Computed values

| compound | space group | theory | interband ε2 (0.5 eV) | interband ε2 (0.75 eV) | interband ε2 (1 eV) | interband ε2 (1.25 eV) | interband ε2 (1.5 eV) | interband ε2 (2 eV) |
|---|---|---|---|---|---|---|---|---|
| SmNiGa4 | Cmcm | r²SCAN | 83 | 54 | 39 | 36 | 32 | 26 |